Calculated properties

Cu₂TlAlSe₃S (P1, triclinic); rev-vdW-DF2 (remark: doubtful: it includes the strain energy of another functional's geometry); ΔE_mix vs. I4̄ Cu₂TlAlSe₄ and I4̄ Cu₂TlAlS₄: 1.671 meV atom⁻¹